Calculated properties

Crystal, System, Functional, Remark, net areal density of Nb atoms added per cycle at 200 °C [atoms/nm²], net areal density of Si atoms added per cycle at 200 °C [atoms/nm²], net areal density of Nb atoms added per cycle at 300 °C [atoms/nm²], net areal density of Si atoms added per cycle at 300 °C [atoms/nm²], net areal density of Nb atoms added per cycle at 400 °C [atoms/nm²], net areal density of Si atoms added per cycle at 400 °C [atoms/nm²]
"thermal ALD of NbSi2 on Si-terminated NbSi2(10-12) from NbCl5, then Si3H8", "doses: 10 Pa for 2 s then 100 Pa for 10 s, with 5 s purges", a mean-field microkinetic model on rev-vdW-DF2 (worse than guessing on published processes), "this model missed its lab check; some by-products' volatility is assumed; whether it grows is reversed if a metal atom can join or leave the film with one halogen; saturation is unsure, as dense layers rebuild the surface; etching; that may be false, as this functional puts deposition too far uphill; the amount may depend on the film's assumed reach", -0.74, -1.5, -5.0, -10, -5.0, -10